Simulation summary

HSE06 predicts that amorphous InGaZnO$_4$ with an O vacancy (168-atom sample no. 2) (remark: a learned potential made the glass; not checked against measurements) has a long-range migration enthalpy E$_m$ from the ground-state site, q = +2 of 1.19 eV.